DFT results

Crystal  Symmetry  Method  net spin moment [μ_B/atom]
ordered Mg0.75Zn0.25Te  No. 215  hybrid DFT (HSE06)  0.00
Y3HfN4  No. 65  DFT (r2SCAN)  0.00
Zr2Ni2P3  No. 12  DFT (r2SCAN)  0.00
NbMn  Pm-3m  DFT (r2SCAN)  0.00